With r²SCAN, we obtain for ZrN (P-62m) (-1.2% biaxial strain in the (0001) plane) (remark: without LO-TO splitting) a highest optical phonon frequency at Γ of 711 1/cm.